Computed values

Compound; Case; Theory; Remark; Result
amorphous mixed oxide of indium, gallium and zinc in the atomic proportions 2:3:1; "O vacancy (charge +1; the missing O was bonded to 1 In and 2 Ga; nearest metals Ga at 1.7 Å, In at 2.1 Å, Ga at 2.6 Å, Ga at 2.6 Å and Ga at 3.4 Å)"; r2SCAN meta-GGA; "not checked against measurements; a learned potential made the glass; this form is never the stable one in HSE06"; "rms EPR linewidth ΔB_rms (whole pattern, In, Ga and H hyperfine structure) 108.1 mT; rms width of the whole ESR spectrum from In, Ga and H hyperfine coupling with the dominant nucleus omitted 35.3 mT; effective fraction of the ~170-atom cell over which the spin is delocalised (participation ratio) 0.031"
adsorbed CHOH on Si/Ti-terminated Ti5Si3(0001); -; rev-vdW-DF2; "this method missed its lab check; the program warned about an electronic state"; formation energy w.r.t. CH4(g) + H2O(g) + H2(g) 0.32 eV